DFT results

* (101)-oriented SiO2 in the alpha-cristobalite phase with 4.9 surface F atoms per nm², etch step (*O)SiF3 + CF3(g) → *O• + SiF3(CF3)(g) (CF3• breaking the last Si-O back bond, from the Si side; once the site has reacted with 2 HF), 1.63 nm² cell: transition-state theory on HSE06-D3(BJ)//r²SCAN+rVV10 with a ωB97M-V cluster correction (remark: r2SCAN+rVV10 missed its lab check on barriers; a lower path may exist; semilocal DFT tends to lower or remove radicals' barriers; the products lie above the transition state) log10 of the rate of crossing the barrier in s⁻¹ (from the gas at 1 Torr, per free site, 25 °C) -41.8, log10 of the rate of crossing the barrier in s⁻¹ (from the gas at 1 Torr, per free site, 250 °C) -23.1, log10 of the rate of crossing the barrier in s⁻¹ (from the gas at 1 Torr, per free site, 600 °C) -13.0, log10 of the rate constant of crossing the barrier in s⁻¹ (from the adsorbed state, 25 °C) -32.3
* clean Ge(111)-(2×2) adatom reconstruction, reaction PCl3(g) → PCl2* + Cl* (dissociative adsorption; PCl2 goes to the Ge adatom and Cl to the Ge rest atom) at an adatom and the nearest rest atom (bare Ge and bare Ge), 1.66 nm² cell: transition-state theory on rev-vdW-DF2//r²SCAN+rVV10 (remark: r2SCAN+rVV10 missed its lab check on barriers; a barrierless path may exist) log10 of the rate of crossing the barrier in s⁻¹ (from the gas at 1 Torr, per free site, 300 °C) -0.8, log10 of the rate of crossing the barrier in s⁻¹ (from the gas at 1 Torr, per free site, 400 °C) -0.5, log10 of the rate of crossing the barrier in s⁻¹ (from the gas at 1 Torr, per free site, 500 °C) -0.2, log10 of the rate constant of crossing the barrier in s⁻¹ (from the adsorbed state, 300 °C) 5.5, log10 of the rate constant of crossing the barrier in s⁻¹ (from the adsorbed state, 400 °C) 6.4, log10 of the rate constant of crossing the barrier in s⁻¹ (from the adsorbed state, 500 °C) 7.1
* TiN(111), Ti-terminated, no adsorbates, etch step CH3F(g) → CH3 (on 3 Ti) + F (on 3 Ti) (CH3F breaking its C-F bond), 0.93 nm² cell: transition-state theory on RPBE//r²SCAN+rVV10 (remark: not checked against measurements; its electronic state is in doubt; r2SCAN+rVV10's magnetism here may be an artefact) log10 of the rate of crossing the barrier in s⁻¹ (from the gas at 1 Torr, per free site, 600 °C) 1.3
* Si(100)-(2×1), with one H on each dimer atom, etch step H2O2(g) → H2O (near the surface, with no covalent bond to it) + O (on the site's neighbour Si and a further Si), with the surface's Si-Si parted (the first reaction of H2O2 near the Si-Si back bond of (*Si)2(*SiH)SiH; biaxially strained by +2%), 1.23 nm² cell: transition-state theory on rev-vdW-DF2//r²SCAN+rVV10 (remark: r2SCAN+rVV10 missed its lab check on barriers; another bond may react more easily) log10 of the rate of crossing the barrier in s⁻¹ (from the gas at 1 Torr, per free site, 25 °C) -1.5, log10 of the rate of crossing the barrier in s⁻¹ (from the gas at 1 Torr, per free site, 250 °C) 0.1, log10 of the rate of crossing the barrier in s⁻¹ (from the gas at 1 Torr, per free site, 600 °C) 1.2, log10 of the rate constant of crossing the barrier in s⁻¹ (from the adsorbed state, 25 °C) 3.7, log10 of the rate constant of crossing the barrier in s⁻¹ (from the adsorbed state, 250 °C) 7.1, log10 of the rate constant of crossing the barrier in s⁻¹ (from the adsorbed state, 600 °C) 8.9
* clean (11-20) surface of AlN, reaction PH3(g) → PH2* + H* (dissociative adsorption; PH2 goes to the Al atom and H to the N atom) at two bonded surface atoms (bare Al and bare N), 1.07 nm² cell: transition-state theory on HSE06-D3(BJ)//r²SCAN+rVV10 (remark: r2SCAN+rVV10 missed its lab check on barriers) log10 of the rate of crossing the barrier in s⁻¹ (from the gas at 1 Torr, per free site, 1100 °C) 2.9, log10 of the rate of crossing the barrier in s⁻¹ (from the gas at 1 Torr, per free site, 1350 °C) 3.1, log10 of the rate of crossing the barrier in s⁻¹ (from the gas at 1 Torr, per free site, 1600 °C) 3.2, log10 of the rate constant of crossing the barrier in s⁻¹ (from the adsorbed state, 1100 °C) 9.0, log10 of the rate constant of crossing the barrier in s⁻¹ (from the adsorbed state, 1350 °C) 9.6, log10 of the rate constant of crossing the barrier in s⁻¹ (from the adsorbed state, 1600 °C) 10.1
* β-Si3N4(0001) with 6.0 F and 6.0 NH per nm², etch step (*N)SiF3 + Cl(g) → *N• + SiClF3(g) (Cl• breaking the last Si-N back bond, from the Si side; once the site has reacted with 2 HF), 1.50 nm² cell: transition-state theory on HSE06-D3(BJ)//r²SCAN+rVV10 (remark: this method missed its lab check on barriers; semilocal DFT tends to lower or remove radicals' barriers; without the halogen atom's spin-orbit coupling) log10 of the rate of crossing the barrier in s⁻¹ (from the gas at 1 Torr, per free site, 25 °C) -1.0, log10 of the rate of crossing the barrier in s⁻¹ (from the gas at 1 Torr, per free site, 250 °C) 1.0, log10 of the rate of crossing the barrier in s⁻¹ (from the gas at 1 Torr, per free site, 600 °C) 2.1
* (11-20) surface of α-AlF3, ligand transfer F* + B(CH3)3 → CH3* + BF(CH3)2, which hands CH3 to a top Al atom (originally bonded to 5 F), 1.39 nm² cell: transition-state theory on r²SCAN+rVV10 (remark: this method missed its lab check on barriers; the products lie above the transition state) log10 of the rate of crossing the barrier in s⁻¹ (from the gas at 1 Torr, per free site, 150 °C) 2.5, log10 of the rate of crossing the barrier in s⁻¹ (from the gas at 1 Torr, per free site, 250 °C) 2.0, log10 of the rate of crossing the barrier in s⁻¹ (from the gas at 1 Torr, per free site, 350 °C) 1.7, log10 of the rate constant of crossing the barrier in s⁻¹ (from the adsorbed state, 150 °C) 8.9, log10 of the rate constant of crossing the barrier in s⁻¹ (from the adsorbed state, 250 °C) 9.9, log10 of the rate constant of crossing the barrier in s⁻¹ (from the adsorbed state, 350 °C) 10.6
* LiF surface with (100) orientation, ligand transfer F* + NbCl5 → Cl* + NbFCl4, which hands Cl to a top Li atom (originally bonded to 5 F), 1.18 nm² cell: transition-state theory on ωB97M-V//r²SCAN+rVV10 (remark: r2SCAN+rVV10 missed its lab check on barriers; a higher saddle may lie on the way; a lower path may exist; the products lie above the transition state) log10 of the rate of crossing the barrier in s⁻¹ (from the gas at 1 Torr, per free site, 250 °C) 4.2, log10 of the rate of crossing the barrier in s⁻¹ (from the gas at 1 Torr, per free site, 350 °C) 3.6, log10 of the rate constant of crossing the barrier in s⁻¹ (from the adsorbed state, 150 °C) 3.2, log10 of the rate constant of crossing the barrier in s⁻¹ (from the adsorbed state, 250 °C) 5.0, log10 of the rate constant of crossing the barrier in s⁻¹ (from the adsorbed state, 350 °C) 6.2